Simulation summary

| Formula | System | Functional | Remark | Result |
|---|---|---|---|---|
| adsorbed SiF₂ on Si-terminated CoSi₂(111) | - | RPBE//rev-vdW-DF2 | the same calculation in rev-vdW-DF2 missed its lab check | adsorbate binding energy (negative = attractive) -1.59 eV; reaction energy to form it from the gases HF, SiH₄ and H₂ -2.48 eV |
| cyclopentadiene adsorbed on Mo(111) | - | optB88-vdW//rev-vdW-DF2 | the same calculation in rev-vdW-DF2 missed its lab check | adsorbate binding energy (negative = attractive) -2.22 eV; reaction energy of formation from gaseous CH₄ and gaseous H₂ 3.75 eV |
| SiH₃Cl* on Si-terminated t-WSi₂(112) | - | optB88-vdW//rev-vdW-DF2 | the same calculation in rev-vdW-DF2 missed its lab check | adsorbate binding energy (negative = attractive) -0.39 eV; reaction energy to form it from the gases SiH₄, HCl and H₂ -1.18 eV |
| HexSH adsorbed on amorphous Si3N4 with 4.3 NH2 and 4.3 NH per nm² | coverage 0.86 per nm², intact | ωB97M-V//r²SCAN+rVV10 | not checked against measurements; one small patch, and a learned potential made the glass; the surface is metastable, as it has a lower form | electronic adsorption energy ΔE_ads, exothermic negative -0.90 eV |
| N₂ on Si(100)(2×1) with a single NH₂ and a single H on each dimer, the NH₂ groups aligned on one side of the row | coverage 0.85 per nm², intact | ωB97M-V//r²SCAN+rVV10 | not checked against measurements | electronic adsorption energy ΔE_ads, exothermic negative -0.11 eV |
| Al(CH3CH(CH3)O)Cl2 adsorbed on Al-terminated Al3Ti(110) | - | rev-vdW-DF2 | this method missed its lab check | adsorbate binding energy (negative = attractive) -2.67 eV; formation energy relative to Al(s), CH₄(g), H₂O(g), HCl(g) and H₂(g) -3.37 eV |
| (CH₃)₃CNH₂ on (110)-oriented tetragonal MoSi₂ with a mixed Mo/Si terminating layer | - | optB88-vdW//rev-vdW-DF2 | the same calculation in rev-vdW-DF2 missed its lab check | adsorbate binding energy (negative = attractive) -1.42 eV; reaction energy to form it from the gases CH₄, NH₃ and H₂ 1.18 eV |
| Mn(MeCp)(CO)3 adsorbed on α-cristobalite SiO2(101) with 4.9 single silanols per nm² | coverage 0.61 per nm², intact | HSE06-D3//r²SCAN+rVV10 | the same calculation in r2SCAN+rVV10 missed its lab check | electronic adsorption energy ΔE_ads, exothermic negative -0.77 eV |